First-principles data

Crystal  Symmetry  System  Method  Result
Na3MoO4  Pmn21  -  r2SCAN+U  computed EP at the smallest direct gap 0.01 eV; computed absorption onset relative to the band gap 0.22 eV; 589 nm birefringence 0.016; real refractive index (589 nm) 1.86
inverse spinel nickel ferrite  #74  gap: HSE06, wavelength: 589, thickness: 50  r2SCAN+U  computed EP at the smallest direct gap 0.54 eV
Mg3Te2Se  Cmc21  -  r2SCAN  computed EP at the smallest direct gap 4.52 eV
Al2GeS  I-42d  gap: HSE06, wavelength: 589, thickness: 500  r2SCAN  computed EP at the smallest direct gap 0.00 eV